At the HSE06 level, Mg2Cd2ZnTe5 in R3m, rhombohedral shows a theoretical smallest direct gap of 2.042 eV.